First-principles data

Formula & Space group & Theory & Band centre from the valence band top (filled shells, Br 4p) [eV] & Electrons per atom (filled shells, Cl 3p) & Band centre from the valence band top (filled shells, Cl 3p) [eV] \\
\hline
Br$_{4}$Cl$_{2}$Cs$_{2}$Th & C2/m, monoclinic & r2SCAN+rVV10 & -0.96 & 5.5 & -1.52 \\